First-principles data

Within GGA-PBE, ZnNa₂S₂ (space group Ibam, orthorhombic) is found to have a heat of formation of -1.0 eV atom⁻¹.
Within DFT-LDA, Ti₃ZrSi₃Ge (space group Pm, monoclinic) (remark: doubtful: it includes the strain energy of another functional's geometry) is found to have a heat of formation of -0.8 eV atom⁻¹.
Within vdW-DF2, ScInN₂ (space group P3m1, trigonal) (remark: doubtful: it includes the strain energy of another functional's geometry) is found to have a heat of formation of -0.9 eV atom⁻¹.
Within MACE-MPA-0 (machine-learned potential), AlGaBN₃ (space group C222₁, orthorhombic) is found to have a heat of formation of -0.9 eV atom⁻¹.
Within MACE-MPA-0 (machine-learned potential), a 2D sheet of SnHfS₄ is found to have a heat of formation of -0.9 eV atom⁻¹.
Mo₂Se₃Te (space group Pmn2₁, orthorhombic) was studied in PBE+D3(BJ), where its heat of formation equals -0.6 eV atom⁻¹.
Within GGA-PBEsol, ZnCd₅S₅Se (space group P31m, trigonal) is found to have a heat of formation of -0.7 eV atom⁻¹.
NiCo₃Si₈ (space group Cmmm, orthorhombic) was studied in RPBE (remark: doubtful: it includes the strain energy of another functional's geometry), where its heat of formation equals -0.4 eV atom⁻¹.